Computed values

r2SCAN run on CrNb4C2S4 [P2/m] finished: Nb–C nearest-neighbor distance = 2.20 angstrom, Cr–S nearest-neighbor distance = 2.41 angstrom